lithium nickel tin oxide Li2NiSnO4 [No. 10] by r2SCAN+U → relative mass loss Δm/m0 for the first O2 release step 6.3 %